Calculations on Ba2TiNbO6 [P4/mmm] with PBEsol yield a volume of 13.0 Å³ per atom.